Computed values

When the transition state of the gas-phase abstraction Ru(acac)3 + OH → Ru(CH3C(O)CHC(CH2)O)(acac)2 + H2O (triplet path; acac: acetylacetonate) is calculated with ωB97X-D3(BJ), the breaking carbon–hydrogen bond distance is 1.22 angstrom, the MBO(C–H) for the breaking bond is 0.67, the d(O–H) of the forming bond is 1.32 angstrom and the Mayer bond index for the forming O-H bond is 0.36.

When sodium incorporated on the indium sublattice (NaIn) in bixbyite In₂O₃ [Ia-3] (charge 0, C2 symmetry, atom: the defect's O, with 1 O, 1 Na and 2 In as neighbours) is calculated with DFT-r2SCAN, the on-site force constant along the stiffest axis (all other atoms fixed) is 21.0 eV/Å², the on-site force constant along the intermediate principal axis (all other atoms fixed) is 7.03 eV/Å² and the lowest eigenvalue of the single-atom Hessian (all other atoms frozen) is 7.00 eV/Å².

When an intermediate of the gas-phase protolysis Sc(Me-amd)Cp2 + HCl → ScCp2Cl + HMe-amd (singlet, whose only reacting bonds are the old Sc-N and the new H-N; HMe-amd: N,N'-dimethylacetamidine, Me-amd: N,N'-dimethylacetamidinate) is calculated with PW6B95-D3(BJ)//ωB97X-D3(BJ) (remark: not checked against measurements), the H(298 K) − ΣH(free reactants, 298 K) is -33.4 kJ/mol.

When one impact of a neutral 25 eV Kr atom on initially bare Si(100), with buckled dimers (p(2×2)), after adding 10.2 Cl per nm² (incident along the normal, on a line that passes 1.55 Å from Cl 0.7 Å below the top and 1.81 Å from Cl 1.9 Å below the top, slab at 0 K) is calculated with r2SCAN molecular dynamics (remark: one trajectory, not a mean), the Kr projectile depth at deepest penetration (from the topmost host atom, positive downward) is 3.56 angstrom, the minimum projectile–Cl distance along the trajectory is 2.12 angstrom, the minimum projectile–Si distance along the trajectory is 2.45 angstrom, the maximum Si recoil energy in the slab is 1.61 eV and the maximum Cl recoil energy in the slab is 4.84 eV.

We ran DFT-HSE06 on the beryllium-silicon pair (BeB–SiB) in hexagonal BN (at the measured lattice, charge -1, spin 1/2, about C1 symmetry, nucleus: Be with 3 N at 1.54 to 1.58 Å, part of the defect, 2.51 Å from the atom with the most spin) (remark: this charge is never the stable one) and found that its isotropic part of the beryllium-9 hyperfine coupling tensor is 0.36 MHz, its ⁹Be dipolar HFC constant A_dip (A∥ = A_iso + 2A_dip) is -0.43 MHz, its ⁹Be nuclear quadrupolar coupling constant C_Q is 2.41 MHz, its asymmetry parameter of the electric-field-gradient (EFG) tensor is 0.12, its N↑ − N↓ in the atom's Voronoi cell is 0.004 electrons and its p-projected spin magnetization within the atom's PAW sphere is -0.001 electrons.

We ran harmonic transition-state theory on rev-vdW-DF2 on the reaction Hf(CH3O)(MeCp)2(NH)* → Hf(CH3OH)(MeCp)2N* on Hf/N-terminated HfN(100) (remark: this method missed its lab check on barriers) and found that its log10 of the forward rate constant in s⁻¹ at 200 °C is -13.3, its log10 of the forward rate constant in s⁻¹ at 300 °C is -8.7, its log10 of the forward rate constant in s⁻¹ at 400 °C is -5.5 and its 300 °C reverse rate constant, log10(k/s⁻¹) is 7.2.

When S on O's site next to a vacancy of O in α-quartz SiO2 [P3221] (charge -1, spin 1/2, about C1 symmetry, nucleus: Si with 3 O at 1.62 to 1.63 Å and 1 S at 2.07 Å, 3.59 Å from the atom with the most spin) is calculated with DD-PBE0 on HSE06 geometries (remark: a lower, rearranged state exists; the isotropic part lacks core polarization), the A_iso(²⁹Si) is -19.1 MHz and the axial spin-dipolar term b of the ²⁹Si A-tensor (A∥ = a_iso + 2b) is -1.24 MHz.

When the product complex of the gas-phase protolysis WCl6 + (CH3)3CNH2 → W((CH3)3CNH)Cl5 + HCl (singlet) is calculated with ωB97M-V//ωB97X-D3(BJ) (remark: not checked against measurements), the H(298 K) − ΣH(free reactants, 298 K) is 39.2 kJ/mol.

We ran DFT-r2SCAN on N on O's site in hexagonal La2O3 [P-3m1] (net spin 0 μB at charge +1 and 1 μB at charge 0, in a metastable form at charge 0) (remark: one charge is never the lowest (negative U); the host also self-traps holes; such energies were too low in their lab check) and found that its classical (Franck-Condon) emission energy for radiative hole capture at charge 0 is 2.57 eV.

When outward diffusion of Si at the Cu(100) surface (1.7 Si atoms/nm², from its most stable site 2.15 to 4.3 Å deep to that on the surface) is calculated with r2SCAN+rVV10 on rescaled rev-vdW-DF2 geometries (remark: not checked against measurements; metastable, as a structure with a displaced host atom lies over 1 eV lower; a whole plane shifted sideways, so it may depend on the slab's size; the saddle leads to a state with a displaced host atom; not the effective barrier, as the route passes a lower minimum that would trap the atom), the energy of the saddle point relative to the starting site, without zero-point energy is 0.09 eV.

When C on Si's site near the interface of SiO2 on the polar faces of 4H-SiC (1.3 Å into the amorphous SiO2 from interface 1, the Si face, (0001), of 4H-SiC against SiO2, at a site bonded to 4 O, Fermi level at the VBM of 4H-SiC, against graphite and Si) is calculated with DFT-HSE06 (remark: one site in one model; not checked against measurements), the ΔH_f (q = 0) is 6.04 eV.

When CCHCHCHC adsorbed on Al/Cu-terminated θ-CuAl2(101) is calculated with optB88-vdW//rev-vdW-DF2 (remark: the same calculation in rev-vdW-DF2 missed its lab check), the formation energy ΔE_f with respect to gaseous CH₄ and H₂ is 6.87 eV.

We ran RPBE at r2SCAN's lattice on the beryllium-vacancy pair (BeGa–VSb) in zinc blende GaSb [F-43m] (charge +2, C3v symmetry, local vibrational mode: the highest of 2, 2-fold degenerate) and found that its harmonic frequency calculated in the 64-atom host supercell with one k-point is 538 cm^-1.

When gaseous AlH(NEtMe) (name: (ethylmethylamido)hydridoaluminium) is calculated with G0W0@ωB97X-D3(BJ)//ωB97X-D3(BJ) (remark: not checked against measurements), the binding energy of occupied level 1, counted from the highest, with levels of like energy grouped is 7.7 eV, the binding energy of occupied level 2, counted from the highest, with levels of like energy grouped is 8.7 eV, the binding energy of occupied level 3, counted from the highest, with levels of like energy grouped is 11.2 eV, the binding energy of occupied level 4, counted from the highest, with levels of like energy grouped is 11.6 eV, the binding energy of occupied level 5, counted from the highest, with levels of like energy grouped is 12.6 eV and the binding energy of occupied level 6, counted from the highest, with levels of like energy grouped is 12.7 eV.

We ran ωB97M-V/SMD//B3LYP-D4 on Si–O bond cleavage in Si(OH)F₂-OSi(OH)₃ (a cluster model of SiO₂) by aqueous F⁻ in the presence of NH₄⁺ (1 M pre-complexed etchant, +3 explicit H2O, associative route, alternative to the lowest route found) (remark: this method missed its lab check) and found that its effective activation Gibbs energy at 25 °C (maximum rise above the lowest preceding minimum, reactants included) is 67.9 kJ/mol.

When the gallium-oxygen pair (GaAl–ON) in wurtzite AlN (charge 0, spin 1/2, about Cs symmetry, nucleus: N with 4 Al at 1.89 to 1.90 Å, 3.6 Å from the atom with the most spin, mean of 2 alike) is calculated with r2SCAN on HSE06 geometries (remark: this charge is never the stable one), the ¹⁴N NQCC is 0.26 MHz and the N↑ − N↓ in the atom's Voronoi cell is 0.013 electrons.